Computed values

With DFT-r2SCAN, we obtain for a Mo-on-Al substitution in cubic aluminum antimonide (defect charge +1, spin magnetic moment 2 μB) a Mo off-centering distance d_off of 0.03 angstrom.